Calculated properties

## Ca₂Ir₂ZnAl in Ibam, #72
r2SCAN results
magnitude of CQ(Ir): 61.3 MHz
highest NQR transition frequency for Ir: 33.9 MHz